Within HSE06, LaCsO2 (space group No. 166) is found to have a calculated lowest direct bandgap of 3.98 eV. Within HSE06, Nb2NaO4Br3 (space group No. 35) is found to have a calculated lowest direct bandgap of 1.66 eV.